At the HSE06 level, an N vacancy with added OH near the interface of Si3N4 on the polar faces of GaN (1.4 Å into the GaN from interface 1, the Ga face, (0001), of GaN against Si3N4) (remark: one site in one model; the passivant doesn't stay bonded at the defect; includes a wider rearrangement of the stack; this method missed its lab check) shows a (+2/0) charge transition level above the VBM of GaN of 1.89 eV.
At the TASK level, Ge on Ga's site near the interface of SiO2 on the polar faces of GaN (3.2 Å into the GaN from interface 1, the Ga face, (0001), of GaN against SiO2) (remark: one site in one model; the same calculation in HSE06 missed its lab check) shows a (+1/0) charge transition level above the VBM of GaN of 2.35 eV.
At the r2SCAN level, Si on Ga's site with added H near the interface of Al2SiO5 on GaN(0001) (3.5 Å deep in GaN, interface 1, Ga-face (0001) GaN/Al₂SiO₅) (remark: one site in one model; one charge is only metastable; the passivant doesn't stay bonded at the defect; the same calculation in HSE06 missed its lab check) shows a (+2/+1) charge transition level above the VBM of GaN of 2.86 eV.
At the HSE06 level, near-interface N vacancy in Al₂O₃/GaN(0001) (0.9 Å deep in GaN, interface 2, N-face (000-1) GaN/Al₂O₃) (remark: one site in one model; includes a wider rearrangement of the stack; a lower state of another sort isn't counted; this method missed its lab check) shows a (+3/+1) charge transition level above the VBM of GaN of 0.58 eV.
According to HISS, Ga vacancy near the pseudomorphic Al₀.₂₅Ga₀.₇₅N/GaN(0001) interface (4.2 Å into the Al0.25Ga0.75N from interface 1, the Ga face, (0001), of GaN against Al0.25Ga0.75N) (remark: one site in one model; a metastable level in HSE06; a broken-symmetry spin state; the same calculation in HSE06 missed its lab check) has a (+1/0) charge transition level above the VBM of GaN of 1.43 eV.